We ran VASP (PBEsol with hybrid band edges) on Al-doped 4H-SiC (10^18.1 cm⁻³) grown at 1600 °C with an anion share of 1 and found that its log10 hole carrier concentration (cm-3) is 15.95, its acceptor binding energy is 0.354 eV, its log₁₀ of the charge carried by compensating defects in e per cm³ is 13.36 and its supersaturation expressed as a chemical potential difference is -0.916 eV.
We ran our DFT code (r2SCAN) on a crystal of WS2 with niobium doping of 10^20.7 per cm³, thermally annealed at 425 °C following 925 °C growth at anion share 0.7 under hydrogen at 10^−3.5 bar (remark: hydrogen from H2 or its compound with the anion, whichever gives it the lower chemical potential) and found that its log10 hole carrier concentration (cm-3) is 20.70, its acceptor binding energy is 0.110 eV and its supersaturation expressed as a chemical potential difference is 0.00131 eV.